Computed values

SnVO4 in Cmmm, at 600 K; r2SCAN+U; κ_lat: 10 W/mK; isotopically pure lattice thermal conductivity: 10 W/mK; phonon thermal conductivity for a grain size of 100 nm: 7.9 W/mK; phononic thermal diffusivity: 2.9 mm²/s; volumetric heat capacity at constant volume: 3.47 MJ/(m³ K); anharmonic phonon line width in % of frequency (heat-capacity-weighted average): 3.9
orthorhombic Li2NiO2, holes; r2SCAN+U+SOC; highest power factor normalised by the relaxation time at room temperature: 22 ×10¹⁰ W/(m K² s); highest power factor normalised by the relaxation time at 600 K: 47 ×10¹⁰ W/(m K² s); highest power factor normalised by the relaxation time at 900 K: 59 ×10¹⁰ W/(m K² s)